First-principles data

[r2SCAN+D3(BJ)] Sb2STe2 [Cm], neutral S interstitial, 30-atom cell, from the pure elements: formation energy = 1.0 eV
[HSE06] tetragonal Ca2Au4InAl3 [P-4m2], neutral antisite indium on the gold sublattice (site 1 of 3), 30-atom supercell, referenced to the pure elements (remark: doubtful: it includes the strain energy of another functional's geometry): formation energy = 1.0 eV